Simulation summary

r²SCAN+rVV10 run on AcRbSiS4 (P21/m) finished: b-axis hole effective mass = 0.32 mₑ, hole mass 18° off [10−1] = 40 mₑ
r2SCAN run on KSbO2 (C2/c) finished: hole effective mass at 9° from the c axis = 0.87 mₑ, b-axis hole effective mass = 6.9 mₑ, m_h* (9° from a*) = 10 mₑ
r²SCAN+U run on MoCaO3 (P21/c) finished: hole effective mass along [001] = 2.1 mₑ, b-axis hole effective mass = 4.0 mₑ
r²SCAN+rVV10 run on C7H6CuN4 (Cmcm) finished: hole effective mass along [001] = 3.2 mₑ, a-axis hole mass m_h,a = 14 mₑ
r²SCAN+U run on MoNa5O5 (C2/m) finished: b-axis hole effective mass = 2.8 mₑ, hole mass 26° off [101] = 3.9 mₑ
r²SCAN+rVV10 run on C9H4Cl3IO (P-1) finished: hole mass 2° off the a-axis = 1.5 mₑ, hole mass 9° off the ab-plane normal = 7.1 mₑ, m_h* (9° from b) = 19 mₑ
r2SCAN run on InSc2IO8 (Cmmm) finished: b-axis hole effective mass = 1.9 mₑ, a-axis hole mass m_h,a = 1.9 mₑ, hole effective mass along [001] = 2.3 mₑ
r2SCAN run on ReLa6O12 (R-3) finished: hole effective mass in the ab plane = 9.6 mₑ, hole effective mass along [001] = 11 mₑ
r2SCAN run on dibarium trisilicate (P21/c) finished: b-axis hole effective mass = 38 mₑ, m_h* (34° from a*) = 43 mₑ
r²SCAN+U run on FeGeO3 clinopyroxene (C2/c) finished: hole effective mass along [001] = 4.5 mₑ
r²SCAN+rVV10 run on Rb2MnSeS2 (C2/m) finished: hole effective mass at 2° from the c axis = 4.8 mₑ, b-axis hole effective mass = 20 mₑ
r²SCAN+rVV10 run on MgBaGeS4 (P21/m) finished: b-axis hole effective mass = 0.45 mₑ, hole mass 7° off the a-axis = 9.5 mₑ, hole mass 7° off the ab-plane normal = 28 mₑ
r2SCAN run on AgLiF2 (C2/m) finished: b-axis hole effective mass = 1.2 mₑ, hole mass 21° off [101] = 2.3 mₑ, hole mass 12° off [10−1] = 3.5 mₑ
r²SCAN+rVV10 run on C7H18Br2N4OPdS (P-1) finished: m_h* (6° from b) = 11 mₑ, m_h* (3° from a*) = 20 mₑ
r²SCAN+rVV10 run on ScTlCs2Br6 (R-3) finished: hole effective mass in the ab plane = 1.5 mₑ, hole effective mass along [001] = 1.4 mₑ
r2SCAN run on IrLaSi (P4/nmm) finished: hole effective mass in the ab plane = 1.5 mₑ, hole effective mass along [001] = 0.50 mₑ
r²SCAN+rVV10 run on HgK2GeSe4 (I-42m) finished: hole effective mass in the ab plane = 1.4 mₑ, hole effective mass along [001] = 1.2 mₑ
r²SCAN+rVV10 run on Rb2Pd3Se4 (Fddd) finished: a-axis hole mass m_h,a = 1.2 mₑ, b-axis hole effective mass = 1.5 mₑ, hole effective mass along [001] = 11 mₑ
r²SCAN+U+rVV10 run on VAg2Cl5 (Imm2) finished: b-axis hole effective mass = 3.8 mₑ, a-axis hole mass m_h,a = 7.0 mₑ, hole effective mass along [001] = 11 mₑ
r2SCAN run on Rb4U3O16As2 (P21/m) finished: a-axis hole mass m_h,a = 4.0 mₑ
r²SCAN+rVV10 run on CsSmCdSe3 (Cmcm) finished: a-axis hole mass m_h,a = 0.37 mₑ, hole effective mass along [001] = 2.2 mₑ, b-axis hole effective mass = 2.8 mₑ
r2SCAN run on SnLiFrF6 (P312) finished: hole effective mass in the ab plane = 6.0 mₑ, hole effective mass along [001] = 2.0 mₑ
r²SCAN+rVV10 run on Cs2KAuO2 (P42/mnm) finished: hole effective mass in the ab plane = 2.8 mₑ, hole effective mass along [001] = 3.5 mₑ
r²SCAN+U run on VNbO4 (C2/c) finished: m_h* (7° from a*) = 5.2 mₑ, b-axis hole effective mass = 6.1 mₑ, hole effective mass at 7° from the c axis = 7.4 mₑ
r2SCAN run on MoSrON2 (P1) finished: m_h* (23° from a*) = 0.79 mₑ, hole mass 30° off [01−1] = 1.1 mₑ, hole mass 4° off [111] = 5.2 mₑ
r²SCAN+U run on ScFeBa2O5 (Cmc21) finished: a-axis hole mass m_h,a = 8.3 mₑ, b-axis hole effective mass = 46 mₑ
r²SCAN+U run on apatite-type Mn3Ba5O12F finished: hole effective mass in the ab plane = 16 mₑ, hole effective mass along [001] = 3.8 mₑ
r2SCAN run on IrRb2Te3O12 (C2/m) finished: hole mass 6° off the a-axis = 1.2 mₑ, b-axis hole effective mass = 2.7 mₑ, hole mass 6° off the ab-plane normal = 7.5 mₑ
r2SCAN run on Y3NiAlS7 (P63) finished: hole effective mass in the ab plane = 2.2 mₑ, hole effective mass along [001] = 3.9 mₑ
r²SCAN+U run on FeGdPoO6 (P-31c) finished: hole effective mass in the ab plane = 2.4 mₑ, hole effective mass along [001] = 4.3 mₑ
r2SCAN run on Hg2RaF8 (I422) finished: hole effective mass in the ab plane = 45 mₑ
r²SCAN+rVV10 run on Cs4PoSe (P4/mmm) finished: hole effective mass in the ab plane = 3.8 mₑ, hole effective mass along [001] = 2.4 mₑ